compound & symmetry & method & result \\
\hline
Y3BiO3 & C2/m & r²SCAN & elastic constant (C11) 159 GPa; elastic constant (C12) 77.9 GPa; elastic constant (C13) 62.1 GPa; elastic constant (C22) 199 GPa; elastic constant (C23) 79.8 GPa; elastic constant (C33) 147 GPa \\
orthorhombic La₄GeBiN & Cmcm & r²SCAN+rVV10 & elastic constant (C44) 14.7 GPa; elastic constant (C55) 39.8 GPa; elastic constant (C66) 24.2 GPa \\
monoclinic C₂H₁₀CdCl₄N₂ & P2₁/c & r²SCAN+rVV10 & elastic constant (C44) 11.9 GPa; elastic constant (C55) 9.5 GPa; elastic constant (C66) 9.3 GPa; elastic constant (C15) 0.7 GPa; elastic constant (C25) -1.8 GPa; elastic constant (C35) 1.2 GPa \\
hexagonal Ti₆FeTe₂ & P-62m & r²SCAN & elastic constant (C11) 208 GPa; elastic constant (C12) 102 GPa; elastic constant (C13) 72.5 GPa; elastic constant (C33) 171 GPa; elastic constant (C44) 76.7 GPa \\
monoclinic Sc₃Hf₂NbN₆ & C2/m & r²SCAN & elastic constant (C11) 481 GPa; elastic constant (C12) 125 GPa; elastic constant (C13) 141 GPa; elastic constant (C22) 485 GPa; elastic constant (C23) 143 GPa; elastic constant (C33) 471 GPa \\
triclinic AgPd₂AuF₈ & P-1 & r²SCAN+rVV10 & elastic constant (C24) -3.1 GPa; elastic constant (C25) -9.4 GPa; elastic constant (C26) -4.1 GPa; elastic constant (C34) 2.5 GPa; elastic constant (C35) -20.1 GPa; elastic constant (C36) 1.9 GPa \\
cubic NbCrMnGa & F-43m & r²SCAN & elastic constant (C11) 277 GPa; elastic constant (C12) 125 GPa; elastic constant (C44) 121 GPa \\
tetragonal Fe₂CoRhN & P4/mmm & r²SCAN & elastic constant (C11) 352 GPa; elastic constant (C12) 134 GPa; elastic constant (C13) 141 GPa; elastic constant (C33) 444 GPa; elastic constant (C44) 88.9 GPa; elastic constant (C66) 78.6 GPa \\
monoclinic Ca₂PtAlO₆ & P2₁/c & r²SCAN & elastic constant (C44) 110 GPa; elastic constant (C55) 91.5 GPa; elastic constant (C66) 80.2 GPa; elastic constant (C15) -6.7 GPa; elastic constant (C25) -9.1 GPa; elastic constant (C35) 13.7 GPa \\
monoclinic Li₄SeO₅ & C2/c & r²SCAN & elastic constant (C44) 32.7 GPa; elastic constant (C55) 54.2 GPa; elastic constant (C66) 70.4 GPa; elastic constant (C15) 16.7 GPa; elastic constant (C25) 3.1 GPa; elastic constant (C35) -20.4 GPa \\
Ta2SeS2 & P21/m & r²SCAN & elastic constant (C44) 63.5 GPa; elastic constant (C55) 55.9 GPa; elastic constant (C66) 45.2 GPa; elastic constant (C15) 10.2 GPa; elastic constant (C25) 5.6 GPa; elastic constant (C35) 21.8 GPa \\
monoclinic BaSnTe₂ & P2₁/c & r²SCAN+rVV10 & elastic constant (C11) 59.6 GPa; elastic constant (C12) 12.5 GPa; elastic constant (C13) 7.6 GPa; elastic constant (C22) 37.2 GPa; elastic constant (C23) 2.1 GPa; elastic constant (C33) 55.5 GPa \\
tetragonal Ca₂ZnGa₃Al₄ & P-4m2 & r²SCAN & elastic constant (C11) 96.3 GPa; elastic constant (C12) 59.2 GPa; elastic constant (C13) 31.2 GPa; elastic constant (C33) 152 GPa; elastic constant (C44) 31.5 GPa; elastic constant (C66) 33.9 GPa \\
hexagonal Zr₃CuAu₂Al₃ & P-62m & r²SCAN & elastic constant (C11) 222 GPa; elastic constant (C12) 88.0 GPa; elastic constant (C13) 113 GPa; elastic constant (C33) 192 GPa; elastic constant (C44) 99.0 GPa \\
AgCuF3 & P-1 & r²SCAN & elastic constant (C44) 21.3 GPa; elastic constant (C55) 21.1 GPa; elastic constant (C66) 20.9 GPa; elastic constant (C14) -2.6 GPa; elastic constant (C15) -1.5 GPa; elastic constant (C16) -5.9 GPa \\
CaNiIn2 & Cmcm & r²SCAN & elastic constant (C44) 34.8 GPa; elastic constant (C55) 58.5 GPa; elastic constant (C66) 32.9 GPa \\